First-principles data

U2ZrS5 (Pnma) was studied in r²SCAN, where its ΔHf equals -1.91 eV/atom. orthorhombic AgC4N3 (silver tricyanomethanide) (Ima2, no. 46) was studied in r2SCAN+SOC, where its SOC-induced valence-band spin splitting equals 7 meV and its energy separation of the spin-split conduction bands equals 0.00 meV. CaYPt (C2/m) was studied in r²SCAN, where its shortest Y–Pt bond length equals 2.85 angstrom and its shortest Ca–Pt bond length equals 2.92 angstrom. Within r²SCAN, tetragonal YCuZnGe2 (I-4m2, no. 119) is found to have a calculated band gap of 0.00 eV. Pt6Zn5In (Immm) was studied in r²SCAN, where its In 5p orbital occupancy per atom equals 2.6 and its occupied In 5p band center relative to the Fermi level equals -4.70 eV. Within r2SCAN+rVV10 shifted to the HSE06 gap, monoclinic Cs6AuH3Br2 (C2/m, no. 12) is found to have a photon energy at which the direct absorption coefficient reaches 1 μm⁻¹ of 3.26 eV, a calculated onset energy in excess of the band gap Eg of 0.01 eV, a photon energy at which the direct absorption coefficient reaches 10 μm⁻¹ of 3.94 eV, a direct optical absorption coefficient α at λ = 589 nm of 0.00 per μm and a limiting efficiency of a 0.5-micrometre-thick solar cell based on the direct absorption spectrum of 2.4 %. monoclinic Au2Sb (C2/m, no. 12) was studied in r²SCAN, where its shortest Au–Sb bond length equals 2.72 angstrom. Within r²SCAN, Ba2Au6Si3 (P-62m) is found to have a DOS at the Fermi level (SOC included) of 0.42 per eV per atom.